{"formula": "an As vacancy near the interface of pseudomorphic In0.5Al0.5As on In0.5Ga0.5As(001)", "case": "6.6 Å into the In0.5Ga0.5As from interface 1, at a site bonded to 2 Ga + 2 In", "xc": "HSE", "remark": "one site in one model; this method missed its lab check", "isotropic 69Ga hyperfine parameter at the most spin-polarized atom in charge state -2 [MHz]": 796.9}
{"formula": "F on N's site with added H near the interface of Al2O3 on GaN(0001)", "case": "0.4 Å into the GaN from interface 1, the Ga face, (0001), of GaN against Al2O3", "xc": "HSE", "remark": "one site in one model; this method missed its lab check", "isotropic 69Ga hyperfine parameter at the most spin-polarized atom in charge state +2 [MHz]": 2512.7}
{"formula": "oxygen vacancy near the interface of (1-100)-oriented GaN with SiO2", "case": "0.7 Å into the amorphous SiO2 from interface 1, at a site bonded to 1 Ga + 1 Si", "xc": "HSE", "remark": "one site in one model; this method missed its lab check", "isotropic 69Ga hyperfine parameter at the most spin-polarized atom in charge state +1 [MHz]": 4030.4}
{"formula": "interstitial H near the Al2SiO5/GaN(0001) interface", "case": "3.9 Å into the GaN from interface 1, the Ga face, (0001), of GaN against Al2SiO5, bonded to 1 N at charge +1, bonded to 3 Ga at charge -1", "xc": "HSE", "remark": "one site in one model; the H stays a proton, with its electrons on the stack's own atoms; this method missed its lab check", "isotropic 69Ga hyperfine parameter at the most spin-polarized atom in charge state 0 [MHz]": 2042.5}
{"formula": "arsenic vacancy near the interface of (110)-oriented GaAs with HfO2", "case": "7.1 Å into the GaAs from interface 1, the upper (110) face of GaAs against HfO2, at a site bonded to 4 Ga", "xc": "HSE", "remark": "one site in one model; the defect moves or rebonds away from this site; this method missed its lab check", "isotropic 69Ga hyperfine parameter at the most spin-polarized atom in charge state -2 [MHz]": 679.7}
{"formula": "near-interface V_Ga, fully strained (pseudomorphic) In0.5Ga0.5As on InP(001)", "case": "8.1 Å into the In0.5Ga0.5As from interface 1, at a site bonded to 4 As", "xc": "HSE", "remark": "one site in one model; the defect moves or rebonds away from this site; this method missed its lab check", "isotropic 69Ga hyperfine parameter at the most spin-polarized atom in charge state 0 [MHz]": 2038.9}